{"compound": "(01-12) CuPSnTe surface", "space_group": "R3m", "method": "DFT (r2SCAN)", "hydrogen adsorption energy calculated with the r²SCAN functional [eV]": -0.92}
{"compound": "Ge5Mn12", "space_group": "I4/m", "method": "DFT (r2SCAN)", "volume per atom [Å³ per atom]": 15.7}
{"compound": "kochkarite (Bi4PbTe7)", "space_group": "P-3m1", "method": "HSE06+D3", "volume per atom [Å³ per atom]": 32.4}
{"compound": "Ca3YIn4", "space_group": "P4/mmm", "system": "(110) surface", "method": "DFT (r2SCAN)", "work function φ [eV]": 3.45}
{"compound": "AgHg7Cd16Se16S8", "space_group": "P1", "method": "r2SCAN+rVV10", "bulk modulus B0 [GPa]": 56}
{"compound": "Ni4Si4U3", "space_group": "Immm", "method": "DFT (r2SCAN)", "mass per unit volume [g cm⁻³]": 9.65, "signed distance to the hull of all other phases (positive above) [meV atom⁻¹]": 36, "cohesive energy per atom [eV/atom]": 5.48, "electronic DOS g(EF) [per eV per atom]": 0.99}